Computed values

## disordered RuO2 layer on Ru(0001), with 3.8 OH per nm² (a model of ruthenium's native oxide), reaction O-H* + MoOF4 → O-MoOF3* + HF, 1.57 nm² cell
r2SCAN+rVV10 results
remark: one patch of a glass that a learned potential made
H–F separation at the saddle point for the bond that forms: 1.09 Å
Mo–O separation at the saddle point for the bond that forms: 1.86 Å
d<sub>TS</sub>(O–H) of the bond cleaved in the reaction: 1.28 Å
d<sub>TS</sub>(Mo–F) of the bond cleaved in the reaction: 2.78 Å
lower limit on the imaginary-mode wavenumber at the TS: 178 1/cm
ZPE(TS) − ZPE(separated reactants): -0.09 eV

## TiN(111) capped by 1 ML O in the next-layer N positions, with one in three O bearing H, reaction O-H* + MoOF4 → O-MoOF3* + HF, lateral cell area: 0.93 nm²
r2SCAN+rVV10 results
H–F separation at the saddle point for the bond that forms: 1.17 Å
Mo–O separation at the saddle point for the bond that forms: 2.21 Å
d<sub>TS</sub>(O–H) of the bond cleaved in the reaction: 1.17 Å
d<sub>TS</sub>(Mo–F) of the bond cleaved in the reaction: 2.13 Å
lower limit on the imaginary-mode wavenumber at the TS: 315 1/cm
ZPE(TS) − ZPE(separated reactants): -0.13 eV

## clean iridium (111) surface, reaction F* + H* → HF (ligand's removal by adsorbed hydrogen; following HF → F* + H*), 1.02 nm² slab cell
r2SCAN+rVV10 results
TS distance between the H and F atoms that become bonded: 1.31 Å
length of the shortest of 3 scissile H–Ir bonds in the TS geometry: 1.78 Å
length of the longest of 3 scissile H–Ir bonds in the TS geometry: 3.67 Å
TS bond length of the F–Ir bond that is cleaved: 2.12 Å
lower bound on ν‡ (imaginary mode, absolute value): 1040 1/cm

## a-SiO<sub>2</sub> (4.1 OH/nm²) bearing O-WF<sub>5</sub>* from O-H* + WF<sub>6</sub> → O-WF<sub>5</sub>* + HF, reaction WF5* + H2 → WHF4* + HF, lateral cell area: 1.45 nm²
r2SCAN+rVV10 results
remark: one patch of a glass that a learned potential made; the reference surface relaxed to a lower form; the slab has a lower form
H–F separation at the saddle point for the bond that forms: 1.15 Å
W–H separation at the saddle point for the bond that forms: 1.87 Å
H-H distance at the transition state, for a bond that the reaction breaks: 1.01 Å
d<sub>TS</sub>(W–F) of the bond cleaved in the reaction: 2.16 Å
lower limit on the imaginary-mode wavenumber at the TS: 667 1/cm
ZPE(TS) − ZPE(separated reactants): 0.14 eV